Computed values

tetragonal Ni8Nb (#139) / r2SCAN / optical absorption per unit volume of a small spherical particle in water between 400 and 700 nm: 10 μm²/μm³ / optical absorption per unit volume of a small spherical particle in water between 700 and 1350 nm: 3.2 μm²/μm³
orthorhombic PdK2BrF3 (#38) / r2SCAN / mh* (∥ a): 0.62 m₀ / c-axis hole mass mh,c: 16 m₀
rhombohedral Au3Ca4 (#166) / r2SCAN / spectral extent of optical hyperbolicity: 0.00 eV / avg. Im ε_inter for λ from 800 to 2500 nm: 42
tetragonal Sr2RaF6 (#139) / r2SCAN / calculated smallest direct gap: 6.87 eV / calculated band-gap energy (incl. SOC): 6.49 eV
hexagonal Rh3CaGeSi (#187) / r2SCAN / 3d-projected local density of states at the Fermi level per eV per calcium atom: 0.12 / 4d-projected local density of states at the Fermi level per eV per rhodium atom: 0.33 / 4s-projected local density of states at the Fermi level per eV per germanium atom: 0.023 / 4p-projected local density of states at the Fermi level per eV per germanium atom: 0.24 / 3p-projected local density of states at the Fermi level per eV per silicon atom: 0.21
Ni2SbSe3 (R-3m) / r²SCAN+rVV10 / enthalpy of formation: -0.25 eV atom⁻¹
cubic Ga2Ca3Ge3O12 (#230) / r2SCAN / modulus of rigidity: 81.3 GPa / E-modulus: 206 GPa / transverse contraction ratio: 0.27 / ρ: 4.83 g/cc / B: 148 GPa / universal elastic anisotropy index: 0.00; vs experimental value: shear modulus = 71 GPa (garnet, single crystal, average from measured elastic constants, Brillouin scattering), Young's modulus = 186 GPa (garnet, single crystal, average from measured elastic constants, Brillouin scattering), Poisson's ratio = 0.31 (garnet, single crystal, average from measured elastic constants, Brillouin scattering), bulk modulus = 165 GPa (garnet, single crystal, from measured elastic constants, Brillouin scattering)
tetragonal Pd9Hf2Ca (#123) / r2SCAN / magnitude of the Hf quadrupole coupling constant: 56.9 MHz / highest nuclear quadrupole resonance frequency of hafnium: 12.2 MHz
Sc2Rh5AlB2 (P4/mbm) / r2SCAN / modulus of rigidity: 108 GPa / E-modulus: 276 GPa / transverse contraction ratio: 0.28 / ρ: 8.29 g/cc / B: 210 GPa / universal elastic anisotropy index: 0.06
orthorhombic BiSnAsS (#25) / r²SCAN+rVV10 / avg. Im ε_inter for λ from 800 to 2500 nm: 39
monoclinic CuPtSr3 (#11) / r2SCAN / second-order elastic constant C11: 55.6 GPa / second-order elastic constant C12: 15.1 GPa / second-order elastic constant C13: 11.8 GPa / second-order elastic constant C22: 52.0 GPa / second-order elastic constant C23: 19.7 GPa / second-order elastic constant C33: 38.8 GPa
MnCo2Al3 (P4/mmm) / r2SCAN / product of resistivity and electron mean free path along the least favourable axis: 122 ×10⁻¹⁶ Ω m²
Sr2ScHO3 (P4/nmm) / r2SCAN / electron mass m* in the basal (ab) plane: 1.9 m₀
YCo3P2 (C2/m) / r2SCAN / average volume per atom: 12.9 Å^3/atom
Ba4LaZr3O12 (Im-3m) / HSE06 / calculated energy gap: 0.00 eV
orthorhombic SnIn3Au12 (#25) / r2SCAN / ωp: 6.80 eV / rms Fermi velocity ⟨v_F²⟩^(1/2): 10.7 ×10⁵ m/s / ρ0 × λ: 12.0 ×10⁻¹⁶ Ω m² / plasma frequency along the direction where it is lowest: 6.20 eV / maximum Drude plasma frequency: 7.82 eV / product of resistivity and electron mean free path along the most favourable axis: 9.56 ×10⁻¹⁶ Ω m²